With r2SCAN+rVV10, we obtain for the ligand transfer F* + Si(CH3)3(NMe2) → NMe2* + SiF(CH3)3, which hands NMe2 to a top Al atom (originally bonded to 2 O and 2 F) on fluorinated α-Al2O3(0001), with 10.2 F per nm² (1.37 nm² cell) (remark: the starting site has a lower form) a nitrogen-aluminum distance in the transition-state geometry, for the bond that forms of 1.84 Å, a silicon-fluorine distance in the transition-state geometry, for the bond that forms of 1.80 Å, a r(Si-N) at the TS, bond broken of 2.50 Å, a r(F-Al) at the TS, bond broken of 1.85 Å and a lower bound on the magnitude of the transition-state imaginary frequency of 118 cm-1.